surface-hydroxylated m-HfO2(-111) (2.3 OH_t and 2.3 OH_br per nm²), surface Hf atom (bonded to 6 O, and to O of the adsorbate; 1.5 Å below the adsorbate-free surface's top heavy atom; one of 2 alike) beside the adsorbed product of the step O-H* + Hf(OtBu)4 → O-Hf(OtBu)3* + tBuOH, adsorption density 0.76 nm⁻² by PBEsol ΔSCF on r2SCAN+rVV10 geometries (remark: its lab check passed, but had no case like this; the product may have lower forms; less sure for a transition metal in a compound) -> binding energy offset of the hafnium 4f7/2 photoemission peak from the substrate's own peak 0.19 eV